Computed values

compound & space group & theory & remark & result \\
\hline
Ni$_2$Ge (001) (Pnma) on a TaN (100) (Fm$\bar{3}$m) substrate & - & r2SCAN+rVV10 & - & ideal work of separation 3.08 J/m^2; minimum interfacial distance 1.93 Å; contact potential difference V$_{CPD}$ 1.76 eV \\
film of Ni (111) on NaCl (110) & - & r2SCAN+rVV10 & this method failed a lab check: a work of adhesion's change between two substrates & ideal work of separation 0.650 J/m^2; W$_{adh}$ (upper limit 2 × metal surface energy) 0.646 J/m^2; contact angle θ 138 ° \\
AgCaSi$_2$ & Cmcm, No. 63 & r²SCAN & - & E$_{form}$ -0.3 eV/atom \\
WS$_2$ (0001) (P6$_3$/mmc) on a Xe (111) (Fm$\bar{3}$m) substrate, fit 2 & - & r2SCAN+rVV10 & - & ideal work of separation 0.174 J/m^2; minimum interfacial distance 3.84 Å; interfacial dipole 0.0911 eV \\
Pm-3m HfRu(111) on P63/mmc Hf2S(0001) & - & r2SCAN+rVV10 & - & ideal work of separation 4.80 J/m^2; minimum interfacial distance 2.49 Å; contact potential difference V$_{CPD}$ -0.339 eV \\
TiO$_2$ (101) (P4$_2$/mnm) on a Te$_2$O$_5$ (001) (P2$_1$) substrate & - & r2SCAN+rVV10 & - & ideal work of separation 1.42 J/m^2; minimum interfacial distance 1.89 Å; interfacial dipole -0.515 eV \\
Ia-3 In2O3(100) on Aea2 Si2CN4(100) & - & r2SCAN+rVV10 & - & ideal work of separation 1.70 J/m^2; minimum interfacial distance 1.60 Å; interfacial dipole 0.247 eV \\
Fm-3m PbS(100) on C2/m As2Te3(100) & - & r2SCAN+rVV10 & - & ideal work of separation 0.289 J/m^2; minimum interfacial distance 3.23 Å; interfacial dipole -0.238 eV \\
Rb$_2$S$_3$ (110) (Cmc2$_1$)/BaS (100) (Fm$\bar{3}$m) & - & r2SCAN+rVV10 with HSE06 band edges & - & barrier height for holes going from Rb$_2$S$_3$ to BaS 0.830 eV; barrier height for electrons going from BaS to Rb$_2$S$_3$ 0.160 eV \\
Pm-3n Mo3Ga(110) on P-6m2 WN(0001) & - & r2SCAN+rVV10 & - & ideal work of separation 6.53 J/m^2; minimum interfacial distance 2.46 Å; contact potential difference V$_{CPD}$ -1.41 eV \\
RhGe on Ge(111) & - & r²SCAN & - & interfacial energy 0.748 J/m^2 \\
C2/m TaAs2(100) on P63/mcm Zr5Al3C(10-11), fit 2 & - & r2SCAN+rVV10 & - & ideal work of separation 3.33 J/m^2; minimum interfacial distance 2.02 Å; contact potential difference V$_{CPD}$ 1.67 eV \\